Simulation summary

Sr4H5F3 (space group P-43m, cubic) by LDA (VWN) => electron effective mass m* 1.09 m₀
NaNbTe2 (space group P-6m2, hexagonal) by RPA@r²SCAN => ΔH_f -0.76 eV/atom
zinc aluminum selenide (space group I-42m, tetragonal) by DFT (r2SCAN) => lowest ω_opt(Γ) (< 0 if imaginary) 91.97 cm-1, isotropic average of the lattice thermal conductivity tensor at 300 K 9.955 W m-1 K-1, lattice thermal conductivity perpendicular to the c axis at 300 K 10.62 W m-1 K-1, lattice thermal conductivity in the c direction at 300 K 8.626 W m-1 K-1, lattice thermal conductivity (κ_xx + κ_yy + κ_zz)/3 at 300 K with one isotope per element 10.39 W m-1 K-1
Cs2LiAlCl6 (space group Fm-3m, cubic), 1 GPa by DFT (r2SCAN) => lowest ω_opt(Γ) (< 0 if imaginary) 65.15 cm-1, orientationally averaged electronic relative permittivity ε_r,∞ 2.930, isotropically averaged refractive index n(λ → ∞) 1.712, birefringence (n_e − n_o) 0.000
MgLi2SiTe4 (space group I-42m), -2% uniaxial strain along [100] by DFT (PBEsol) => volume 29.5 Å³ per atom
YHfB4 (space group P6/mmm) by hybrid DFT (HSE06) => computed energy band gap 0.00 eV
CsCl-type zirconium cobalt by optB86b-vdW (remark: not the ground state) => computed energy band gap 0.00 eV
copper(I) tetracyanoborate (space group P-43m, cubic), under biaxial strain of +1.2% in the (111) plane by HISS => computed smallest valence-to-conduction band gap at the same k-point 5.606 eV
SrCdSi (space group P6_3/mmc, hexagonal), cell parameters taken from SrZnSi by hybrid DFT (HSE06) => density of states within about 0.2 eV of the Fermi energy 0.183 states/eV per atom
mercury(II) metavanadate (space group C2/m, monoclinic) by DFT (PBEsol) => Θ_D (elastic) 279.0 K
Li4CuNCl2 (space group Immm, orthorhombic) by HSE12s (remark: doubtful) => electron effective mass m* 0.52 m₀
Ba2Sn3PbO6 (space group P1, triclinic) by LAK (remark: doubtful: it includes the strain energy of another functional's geometry) => alloy formation enthalpy from the C2/c parent compounds BaSn2O3 and BaPb2O3 -6.519 meV per atom
SNF (space group P-42_1c, tetragonal), 2 GPa by rVV10 (remark: without LO-TO splitting) => highest Γ-point phonon frequency 1099 cm-1
Al6AsP3Sb2 (space group P1) by hybrid DFT (HSE06) => computed smallest valence-to-conduction band gap at the same k-point 1.402 eV
Al5N2P2As (space group R3m, rhombohedral), -2% axial strain in the [1-100] direction by DFT (r2SCAN) => lowest ω_opt(Γ) (< 0 if imaginary) 59.76 cm-1
NbPt2S6 (space group C2/m, monoclinic) by r²SCAN+rVV10 => density ρ 6.205 g/cm³, mean distance to the closest neighbouring atom 2.401 Å, lattice parameter a 11.66 Å, lattice constant b 3.510 Å, lattice parameter c 9.845 Å, cell angle beta (conventional cell) 116.2 degrees